DFT results

r²SCAN run on Fe1 Ir5 La4 (space group C2/m) finished: shear modulus = 21 GPa, Young's modulus = 60 GPa